According to LDA, Pca2₁ ZrO2 with 6.25% Ce on the cation sites ((111) film, -2% biaxial strain, Zr30Ce2O64 SQS cell, homogeneous polarization switching via the tetragonal phase) (remark: the same calculation in r2SCAN+rVV10 missed its lab check; real films switch at far lower fields) has an intrinsic coercive field for forward switching, from the steepest slope of the energy path of 11.0 MV/cm and an intrinsic coercive field for backward switching, from the steepest slope of the energy path of 8.6 MV/cm. According to r2SCAN, polar orthorhombic (Pca21) ZrO2 with Y on 6.25% of the cation sites and compensating vacancies on 1.56% of the O sites ((111) film with ε_xx = ε_yy = -1% in the film plane, one Zr30Y2O63 SQS supercell, homogeneous reversal, former spacer layers carrying the polarization afterwards and former polar layers acting as spacers) (remark: the same calculation in r2SCAN+rVV10 missed its lab check; real films switch at far lower fields) has an intrinsic coercive field for forward switching, from the steepest slope of the energy path of 6.8 MV/cm and an intrinsic coercive field for backward switching, from the steepest slope of the energy path of 5.1 MV/cm. At the r²SCAN+rVV10 level, Sc-doped, O-deficient Pca2_1 HfO2 with Sc on 6.25% of cation sites and O vacancies on 1.56% (charge-compensating) plus 3.12% (uncompensated) of the O sites (no applied stress, one quasirandom Hf30Sc2O61 supercell, single-domain homogeneous reversal, Pbcm-mediated, O crossing from one side of the cation planes to the other) (remark: this method missed its lab check; real films switch at far lower fields) shows an intrinsic coercive field for forward switching, from the steepest slope of the energy path of 17.5 MV/cm and an intrinsic coercive field for backward switching, from the steepest slope of the energy path of 16.7 MV/cm. According to r²SCAN+rVV10, polar orthorhombic (Pca21) Hf0.5Zr0.5O2 with Ca on 3.12% of the cation sites and compensating vacancies on 1.56% of the O sites (σ = 0, Zr16Hf15CaO63 SQS (one configuration), homogeneous P reversal through P4_2/nmc) (remark: this method missed its lab check; real films switch at far lower fields) has an intrinsic coercive field for forward switching, from the steepest slope of the energy path of 10.2 MV/cm and an intrinsic coercive field for backward switching, from the steepest slope of the energy path of 9.0 MV/cm. At the r2SCAN level, polar orthorhombic (Pca21) HfO2 with Ce on 6.25% of the cation sites ((111) film at 0% biaxial strain, one quasi-random Hf30Ce2O64 cell, uniform polarization reversal with the polar and spacer layers swapping roles) (remark: the same calculation in r2SCAN+rVV10 missed its lab check; another path to the same state is lower; real films switch at far lower fields) shows an intrinsic coercive field for forward switching, from the steepest slope of the energy path of 13.1 MV/cm and an intrinsic coercive field for backward switching, from the steepest slope of the energy path of 13.1 MV/cm. At the LDA level, polar orthorhombic (Pca21) Hf0.5Zr0.5O2 with Ca on 3.12% of the cation sites and compensating vacancies on 1.56% of the O sites ((111) thin film, in-plane biaxial strain -1%, one Zr16Hf15CaO63 quasirandom supercell, homogeneous ferroelectric switching along the Pbcm path in which O²⁻ penetrates the cation planes) (remark: the same calculation in r2SCAN+rVV10 missed its lab check; real films switch at far lower fields) shows an intrinsic coercive field for forward switching, from the steepest slope of the energy path of 16.9 MV/cm and an intrinsic coercive field for backward switching, from the steepest slope of the energy path of 17.3 MV/cm. At the r²SCAN+rVV10 level, polar orthorhombic (Pca21) HfO2 with Al on 6.25% of the cation sites and compensating vacancies on 1.56% of the O sites ((111) film with ε_xx = ε_yy = +1% in the film plane, one Hf30Al2O63 SQS supercell, homogeneous reversal, former spacer layers carrying the polarization afterwards and former polar layers acting as spacers) (remark: this method missed its lab check; real films switch at far lower fields) shows an intrinsic coercive field for forward switching, from the steepest slope of the energy path of 13.0 MV/cm and an intrinsic coercive field for backward switching, from the steepest slope of the energy path of 8.7 MV/cm. According to LDA, polar orthorhombic (Pca21) ZrO2 ((001)-oriented film under +1% epitaxial (biaxial) strain, coherent switching by the shift-across (SA) path through Pbcm) (remark: the same calculation in r2SCAN+rVV10 missed its lab check; real films switch at far lower fields) has an intrinsic coercive field for forward switching, from the steepest slope of the energy path of 14.0 MV/cm and an intrinsic coercive field for backward switching, from the steepest slope of the energy path of 14.0 MV/cm. At the r2SCAN level, w-AlN:Gd with Gd at 33.3% of cation sites (biaxially strained (-2%) (0001) film, single Al32Gd16N48 SQS, coherent polarization reversal through the layered hexagonal phase) (remark: the same calculation in r2SCAN+rVV10 missed its lab check; real films switch at far lower fields) shows an intrinsic coercive field for forward switching, from the steepest slope of the energy path of 41.9 MV/cm and an intrinsic coercive field for backward switching, from the steepest slope of the energy path of 41.6 MV/cm. According to r2SCAN, polar orthorhombic (Pca21) ZrO2 with Sr on 3.12% of the cation sites and compensating vacancies on 1.56% of the O sites ((111) thin film, in-plane biaxial strain -3%, one Zr31SrO63 quasirandom supercell, homogeneous ferroelectric switching along the Pbcm path in which O²⁻ penetrates the cation planes) (remark: the same calculation in r2SCAN+rVV10 missed its lab check; real films switch at far lower fields) has an intrinsic coercive field for forward switching, from the steepest slope of the energy path of 13.3 MV/cm and an intrinsic coercive field for backward switching, from the steepest slope of the energy path of 16.1 MV/cm. According to LDA, wurtzite GaN with 12.5% Zn and 12.5% Ti on the cation sublattice (0 GPa, one Ga36Zn6Ti6N48 quasirandom supercell, spatially uniform +P to −P switching through P6_3/mmc) (remark: the same calculation in r2SCAN+rVV10 missed its lab check; real films switch at far lower fields) has an intrinsic coercive field for forward switching, from the steepest slope of the energy path of 28.0 MV/cm and an intrinsic coercive field for backward switching, from the steepest slope of the energy path of 28.8 MV/cm. According to PBEsol, Pca2₁ ZrO2 with 18.8% Ce on the cation sites (mechanically free, single SQS configuration Zr26Ce6O64, uniform polarization flip, spacer layers turn polar and polar layers turn into spacers) (remark: the same calculation in r2SCAN+rVV10 missed its lab check; real films switch at far lower fields) has an intrinsic coercive field for forward switching, from the steepest slope of the energy path of 5.2 MV/cm and an intrinsic coercive field for backward switching, from the steepest slope of the energy path of 4.6 MV/cm.